DFT results

Compound & Space group & Functional & Shear modulus [GPa] & Young's modulus [GPa] & Poisson ratio & Density [g/cm³] & Hydrostatic bulk modulus [GPa] & Universal anisotropy index & expt. \\
\hline
Zr$_{5}$Rh$_{3}$ & P6$_{3}$/mcm & r2SCAN & 33.9 & 94.5 & 0.39 & 8.26 & 149 & 0.22 & - \\
Sc$_{5}$RuPt$_{4}$ & P4/mmm & r2SCAN & 50.6 & 137 & 0.35 & 10.6 & 152 & 0.31 & - \\
Hf$_{5}$B$_{6}$ & Cmmm & r2SCAN & 193 & 445 & 0.15 & 12 & 214 & 0.12 & - \\
YCo$_{5}$Ga$_{7}$ & Imm2 & r2SCAN & 74.5 & 188 & 0.26 & 7.98 & 131 & 0.06 & - \\
LaYPd$_{4}$Si$_{4}$ & P4/mmm & r2SCAN & 58.6 & 154 & 0.31 & 7.21 & 134 & 0.24 & - \\
Ca$_{5}$Mg$_{4}$Zn & P4/mmm & r2SCAN & 16.2 & 40.6 & 0.26 & 2.02 & 27.9 & 3.1 & - \\
Li2SeO4·H2O & P21 & r2SCAN & 17.2 & 41.0 & 0.19 & 2.59 & 22.0 & 0.42 & density = 2.56 g/cm³ (298 K) \\
Ag$_{2}$GeF$_{6}$ & P2$_{1}$/c & r2SCAN & 4.2 & 11.1 & 0.32 & 5.22 & 8.0 & 2.9 & - \\
Ba2PtZn & R3m & r2SCAN+rVV10 & 7.3 & 19.7 & 0.34 & 6.06 & 18.8 & 3.9 & - \\
ZrZn5 & Cmmm & r2SCAN & 53.4 & 136 & 0.28 & 7.40 & 101 & 0.47 & - \\
Sn$_{6}$AsSe$_{3}$S$_{2}$ & C2/m & r2SCAN+rVV10 & 26.4 & 68.8 & 0.30 & 5.97 & 57.6 & 2.3 & - \\
Ba$_{3}$LaO$_{4}$ & C2/m & r2SCAN & 43.0 & 110 & 0.28 & 6.40 & 83.4 & 0.04 & - \\